Formula  Space group  Method  Result
RbCuZrSe3  P21/m  r²SCAN+rVV10  energy above hull 12 meV/atom; cohesive energy 4.49 eV/atom; density 5.10 g/cm³
C18H18FNO  P-1  r²SCAN+rVV10  mean electron mass 4.50 m_e
Cu7Ag  P4/mmm  r2SCAN meta-GGA  shear modulus 49.9 GPa; Young's modulus 135 GPa; Poisson ratio 0.35; density 9.41 g/cm³; hydrostatic bulk modulus 152 GPa; universal anisotropy index 1.8
C4H12O14P2Zn  P-1  r²SCAN+rVV10 shifted to the HSE06 gap  onset of direct absorption at 1 per μm 6.92 eV; calculated onset above band gap 0.68 eV; onset of direct absorption at 10 per μm 8.36 eV; direct absorption at 589 nm 0.00 per μm; efficiency of an ideal solar cell 0.5 μm thick by direct absorption 0.0 %
CaYNi4In2  Pmm2  r2SCAN meta-GGA  interband ε2 (3 eV) 11; interband ε2 (5 eV) 5.9
VFe4Sn  F-43m  r2SCAN meta-GGA  mean Bader charge (V) 0.89 e; mean Bader charge (Fe) -0.17 e; mean Bader charge (Sn) -0.20 e
K4MgF5  I4/m  r2SCAN meta-GGA  magnetisation 0.026 T; spin polarisation at Fermi level -38 %
Pd6AuBi2  C2/m  r2SCAN meta-GGA  mean interband ε2 from 800 to 2500 nm 42
Au4In3Ge  Pmm2  r2SCAN meta-GGA  energy of formation -0.2 eV/atom
Ti6Nb5Au  Immm  r2SCAN meta-GGA  mean Bader basin volume (Ti) 12.0 Å³; mean Bader basin volume (Nb) 21.6 Å³; mean Bader basin volume (Au) 26.3 Å³
RuPd4Pt5  P4/mmm  r2SCAN meta-GGA  mean Bader basin volume (Ru) 12.9 Å³; mean Bader basin volume (Pd) 14.0 Å³; mean Bader basin volume (Pt) 16.1 Å³
SrMgCr2O8  P-3m1  r²SCAN shifted to the HSE06 gap  refractive index at 589 nm (across c) 2.07; refractive index at 589 nm (along c) 2.04
Nb5Rh  Cmmm  r2SCAN meta-GGA  mean Bader charge (Nb) 0.28 e; mean Bader charge (Rh) -1.40 e
CuAu5Si  P4/mmm  r2SCAN meta-GGA  states at Fermi level with spin-orbit coupling 0.34 per eV per atom
CsNaNpCl6  P-31c  r²SCAN+rVV10  magnetisation 0.11 T
C14 MoFe2  -  r2SCAN meta-GGA  magnetisation 1.60 T; spin polarisation at Fermi level 0.0 %
MgZrAgAu  F-43m  r2SCAN meta-GGA  bulk modulus 115 GPa
Au8Zn2Ga  C2/m  r2SCAN meta-GGA  permittivity at 633 nm (ε1) -16; permittivity at 633 nm (ε2) 14
Pd6Ag5Au  Cmmm  r2SCAN meta-GGA  states at Fermi level with spin-orbit coupling 0.40 per eV per atom
Ta2CuZn3  P63/mmc  r2SCAN meta-GGA  states at the Fermi level per eV per atom of its element (Ta 5d) 1.75; states at the Fermi level per eV per atom of its element (Cu 3d) 0.30; states at the Fermi level per eV per atom of its element (Zn 3d) 0.027
Sr2PdAl7  P-4m2  r2SCAN meta-GGA  absorption of a small sphere in water (400 to 700 nm) 13 μm²/μm³; absorption of a small sphere in water (700 to 1350 nm) 5.5 μm²/μm³
CsBa2Ti2F11  I-4m2  HSE06 hybrid DFT  sizes of the largest moments within atomic spheres (Ti) 0.72 μB
Y3Au2Cd3  P-62m  r2SCAN meta-GGA  nearest neighbours (Y–Au) 2.98 Å; nearest neighbours (Cd–Cd) 3.00 Å
MgAgCd2  Pmmn  r2SCAN meta-GGA  unscreened plasma energy of free electrons 7.52 eV; least unscreened plasma energy over polarisations 7.02 eV; lowest plasmon 8.50 eV; plasmonic quality −ε1/ε2 at 633 nm 0.65; sunlight absorbed by an opaque piece 23 %; daylight through a 10 nm film 13 %